DFT results

| Formula | System | Functional | Remark | gas-phase electronic component of the free-energy barrier at 25 °C [kJ/mol] | Contribution of implicit solvation to the free energy of activation at 25 °C [kJ/mol] | Zero-point energy contribution to the Gibbs free energy of activation at 25 °C [kJ/mol] | Thermal enthalpy contribution to the Gibbs free energy of activation at 25 °C [kJ/mol] | Entropy term (-TΔS) of the free energy barrier at 25 °C [kJ/mol] |
|---|---|---|---|---|---|---|---|---|
| H₃O⁺-assisted cleavage of the Si–N bond of Si(NHSiH₃)F₂-NHSiH₃ (a Si3N4 model cluster) by H₃PO₄ in water | 1 M pre-complexed etchant, +3 explicit H2O, associative route | ωB97M-V/SMD//B3LYP-D4 | this method missed its lab check; ωB97M-V's Si-N barriers are far below those from measured etch rates | -36.8 | 18.5 | 13.3 | 1.4 | 54.2 |
| Ge–O bond breaking by HF(aq) in the oxide of SiGe modeled as a Ge(OH)F₂-OSiH₃ cluster | 3 additional explicit water molecules, 1 M etchant, associative mechanism | ωB97M-V/SMD//B3LYP-D4 | this method missed its lab check; another path, with a much lower barrier, may be taken instead | -6.5 | 52.2 | -4.1 | 0.9 | -3.6 |
| aqueous etch step in which acetic acid breaks the Si-O bond of the SiO₂ model cluster Si(OSiH₃)₂F-OSiH₃ | 3 additional explicit water molecules, 1 M etchant, associative mechanism | ωB97M-V/SMD//B3LYP-D4 | this method missed its lab check | 19.3 | -6.7 | 4.5 | 0.4 | 58.4 |
| the aqueous cleavage of the Si-O bond of SiH2(GeH3)-OH (a cluster model of SiGe) by HF | 3 further explicit waters, etchant at 1 mol/L, associative path | ωB97M-V/SMD//B3LYP-D4 | this method missed its lab check | 47.7 | -49.4 | 9.6 | -1.6 | 51.7 |
| acidic hydrolytic scission of Si-H in the SiGe cluster model Si(GeH₃)₃-H by H₃O⁺ in water | 3 more waters included explicitly, 1 mol dm⁻³ etchant, proceeds directly with no adduct | ωB97M-V/SMD//B3LYP-D4 | this method missed its lab check; probably too high, as the hydronium must stay beside the bond | 82.9 | 2.6 | -0.2 | -0.7 | 56.5 |
| acid hydrolysis of the Si–O bond in the SiO₂ cluster model SiF₃-OSi(OH)₃ by aqueous H₃O⁺ | etchant at 1 mol/L, no additional explicit waters, associative path | ωB97M-V/SMD//B3LYP-D4 | this method missed its lab check; with so few waters the barrier may be far off | -91.3 | 162.3 | 0.8 | -1.4 | 39.2 |
| Si–Si bond cleavage by water in the Si cluster model Si(OH)₃-SiF₃ in the aqueous phase | in neat water with 3 additional explicit waters, associative route | ωB97M-V/SMD//B3LYP-D4 | this method missed its lab check | 47.9 | -42.1 | 1.9 | 0.0 | 42.8 |
| reaction in water in which H₂O₂ oxidizes the Si–H bond of Si(SiH₃)₃–H (a molecular model of silicon) | with 1 more explicit water and 1 M etchant, oxidation over multiple steps | ωB97M-V/SMD//B3LYP-D4 | this method missed its lab check | 136.9 | -25.4 | -1.9 | -0.1 | 48.2 |